Calculations on C₁₀H₁₂Ag₂N₂O₆S₈ (P2₁/c) with r²SCAN+rVV10 yield a mean Bader atomic volume of silver of 20.1 Å3, a mean Bader atomic volume of carbon of 10.1 Å3, a mean Bader atomic volume of oxygen of 14.0 Å3, a mean Bader atomic volume of nitrogen of 5.5 Å3, a mean Bader atomic volume of hydrogen of 5.9 Å3 and a mean Bader atomic volume of sulfur of 23.7 Å3.

Calculations on GdMoO₄ (I4₁/amd) with r²SCAN+U yield a largest local spin moment inside an integration sphere of 6.87 μ_B.

Calculations on VMoRh (P4/nmm) with r2SCAN yield a magnitude of e²qQ/h at the Mo site of 1.41 MHz, a position of the highest-frequency peak in the molybdenum NQR spectrum of 0.422 MHz, a main component Vzz of the EFG tensor at Rh of -8.89 ×10²¹ V/m² and a (Vxx − Vyy)/Vzz at the Rh site of 0.00.

With r2SCAN, we obtain for BaPdAuAl₂ (P4/nmm) a cell volume per atom of 22.1 Å^3/atom.